Crystal & Symmetry & Case & Functional & Total carbon spin population [electrons] & Total copper spin population [electrons] & Total silicon spin population [electrons] \\
\hline
3C-SiC & F-43m & Cu on Si's site, 3C polytype, charge -1, spin 1, about C3v symmetry & PBEsol on HSE06 geometries & 1.33 & 0.49 & 0.18 \\